Task: estimate the PBEsol+D3(BJ) result for Hg2SiSe2S2 (P1) (remark: doubtful: it includes the strain energy of another functional's geometry).
Answer: energy relative to the composition-weighted average of Hg2SiS4 and Hg2SiSe4 in their I-4 forms 1.457 meV/atom